First-principles data

1. beta-quartz SiO2: SevenNet-0 (machine-learned potential) relative energy E_rel (reference: C2221 structure) 8.80 meV atom⁻¹